* Mg2NiGaO6 (R3), +1% biaxial strain in the (0001) plane: vdW-DF2 N(E) within ~0.2 eV of E_F 0.545 states/eV per atom, near-E_F spin polarization -77.26 %, highest spin magnetic moment among all atomic sites 0.186 μ_B
* rhombohedral K₄MgAsP (R3m, #160): PET-OMat-S (machine-learned potential) Hill-averaged shear modulus G_H 8.15 GPa, modulus of elasticity (Hill average) 20.62 GPa, stiffness matrix element C11 26.29 GPa, stiffness matrix element C12 8.65 GPa, stiffness matrix element C13 6.87 GPa, stiffness matrix element C33 34.47 GPa